First-principles data

## O vacancy with added 2 H near the interface of SiO2 on the polar faces of 4H-SiC, depth 0.7 Å in a-SiO2 from interface 2, on C-face 4H-SiC (000-1)
HSE06 results
remark: one site in one model; a metastable level; the passivant doesn't stay bonded at the defect; its depth differs with its charge; this method missed its lab check
(+2/+1) charge transition level above the VBM of 4H-SiC: 1.67 eV